1. L11 PdAg: HISS density of states within about 0.4 eV of the Fermi level 0.191 states/eV per atom, highest zone-centre vibration of the computed cell 180.2 cm⁻¹
2. La3Zn3SiGe2 [R32, no. 155]: HSE06 density of states within about 0.4 eV of the Fermi level 0.495 states/eV per atom, shear modulus (Hill average) 60.79 GPa, Young's modulus (Hill average) 144.1 GPa, highest zone-centre vibration of the computed cell 320.8 cm⁻¹, energy of mixing from LaZnSi and LaZnGe in the P-6m2 structure -0.465 meV/atom, Poisson's ratio (Hill average) 0.185
3. Ca6Ni3Pd2Rh [Immm, no. 71]: r2SCAN-L density of states within about 0.4 eV of the Fermi level 0.534 states/eV per atom
4. ordered W0.75Mo0.25Ta2 [Immm, no. 71]: rev-vdW-DF2 density of states within about 0.4 eV of the Fermi level 0.959 states/eV per atom
5. Al2CTe [P-4m2, no. 115]: LDA density of states within about 0.4 eV of the Fermi level 0.191 states/eV per atom
6. Ca2Rh3Pt2B4 [Fmmm, no. 69], on the lattice of Ca2Rh3Co2B4: r2SCAN density of states within about 0.4 eV of the Fermi level 0.237 states/eV per atom
7. Ga2Al4N3As3 [Pmm2, no. 25]: EV93 density of states within about 0.4 eV of the Fermi level 0.066 states/eV per atom
8. CrRu2Pb [R-3m, no. 166], on the lattice of CrRu2Sn: r2SCAN density of states within about 0.4 eV of the Fermi level 0.376 states/eV per atom, largest spin moment on one atom 2.661 μB
9. NbTi5C3N3 [P4mm, no. 99]: r2SCAN density of states within about 0.4 eV of the Fermi level 0.322 states/eV per atom
10. YCdIn2 [C2/m, no. 12]: LDA density of states within about 0.4 eV of the Fermi level 0.397 states/eV per atom
11. Sc2MnNiAu8 [I4/mmm, no. 139]: v2-sregTM density of states within about 0.4 eV of the Fermi level 0.515 states/eV per atom, spin polarisation near the Fermi level -14.90 %, largest spin moment on one atom 3.982 μB
12. Ca2AlF8 [C2/m], +4.5% shear strain between [100] and [010]: optB88-vdW density of states within about 0.4 eV of the Fermi level 1.063 states/eV per atom
13. Ba2SrCu3O6 [C2/m, no. 12], +1.6% biaxial strain in the (100) plane: r2SCAN (remark: doubtful: the average over energy may be far from the value at the Fermi level itself, and can even change the other way) density of states within about 0.4 eV of the Fermi level 0.210 states/eV per atom
14. Co2NiCu3Sn6 [R-3], at 16 GPa: r2SCAN density of states within about 0.4 eV of the Fermi level 0.454 states/eV per atom
15. ordered Ti2Sn0.5Ge0.5AsTe2 [I-42m, no. 121], at 6 GPa: BEEF-vdW density of states within about 0.4 eV of the Fermi level 0.551 states/eV per atom
16. LaZrPb [P4/nmm, no. 129]: GAM density of states within about 0.4 eV of the Fermi level 1.456 states/eV per atom
17. Lu6As2PSb3 [C2/m, no. 12], on the lattice of La6As2PSb3: OFR2 density of states within about 0.4 eV of the Fermi level 0.121 states/eV per atom
18. Gd2CoIr5Pt4 [Immm, no. 71]: HISS (remark: doubtful: the cell isn't fully relaxed) density of states within about 0.4 eV of the Fermi level 0.376 states/eV per atom, spin polarisation near the Fermi level -13.91 %, largest spin moment on one atom 7.059 μB, energy of mixing from GdIr3Pt2 and GdCo3Pt2 in the P6/mmm structure -29.39 meV/atom
19. Ta5NbCd3Ag [Amm2]: LDA density of states within about 0.4 eV of the Fermi level 0.572 states/eV per atom
20. Sc6Sn2SiTe3 [C2/m, no. 12]: AM05 density of states within about 0.4 eV of the Fermi level 0.342 states/eV per atom
21. TiSe2 [Pbcn], -0.8% biaxial strain in the (001) plane: GFN1-xTB (tight binding) (remark: doubtful: it relaxed to a cell whose proportions differ from the given one's by over 8%) density of states within about 0.4 eV of the Fermi level 1.714 states/eV per atom, energy relative to the unstrained cell 1.478 meV/atom, mean in-plane stress, positive in tension -1.011 GPa
22. HfNbRuZn [I4/mmm, no. 139]: OFR2 density of states within about 0.4 eV of the Fermi level 0.766 states/eV per atom, energy of mixing from Hf2RuZn and Nb2RuZn in the P4/mmm structure 49.04 meV/atom
23. CoGe2 [Fm-3m, no. 225]: optB88-vdW (remark: doubtful) density of states within about 0.4 eV of the Fermi level 0.490 states/eV per atom
24. Pt2CuAl3 [P4/mmm, no. 123]: r2SCAN+SOC density of states within about 0.4 eV of the Fermi level 0.271 states/eV per atom
25. CaAuIn2 [Cmcm, no. 63]: optB88-vdW density of states within about 0.4 eV of the Fermi level 0.341 states/eV per atom
26. Gd2In [P63/mmc]: PBEsol density of states within about 0.4 eV of the Fermi level 1.767 states/eV per atom, spin polarisation near the Fermi level -26.35 %, highest zone-centre vibration of the computed cell 139.3 cm⁻¹, largest spin moment on one atom 7.312 μB
27. Y8Si5C [I-4, no. 82], +2.4% biaxial strain in the (001) plane, other dimensions held: r2SCAN density of states within about 0.4 eV of the Fermi level 0.348 states/eV per atom, energy relative to the unstrained cell 14.78 meV/atom, mean in-plane stress, positive in tension 3.943 GPa
28. AgZn2Al3 [P2/m, no. 10]: AM05 density of states within about 0.4 eV of the Fermi level 0.314 states/eV per atom
29. WReSSe3 [Pmn21, no. 31]: TASK density of states within about 0.4 eV of the Fermi level 0.357 states/eV per atom
30. Mn7S3Te4 [Imm2, no. 44], on the lattice of Zn7S3Te4: r2SCAN+rVV10 density of states within about 0.4 eV of the Fermi level 0.244 states/eV per atom, spin polarisation near the Fermi level -48.92 %, largest spin moment on one atom 4.494 μB
31. Hf3ZrTi2Au3Cu3 [Cmm2, no. 35], +2.4% uniaxial strain along [001]: rev-vdW-DF2 density of states within about 0.4 eV of the Fermi level 0.556 states/eV per atom
32. Ga4In2N4SbP [Cm, no. 8]: PBEsol density of states within about 0.4 eV of the Fermi level 0.201 states/eV per atom, shear modulus (Hill average) 48.69 GPa, Young's modulus (Hill average) 127.1 GPa, highest zone-centre vibration of the computed cell 654.2 cm⁻¹, Poisson's ratio (Hill average) 0.305, longitudinal speed of sound in a polycrystal 5.278 km/s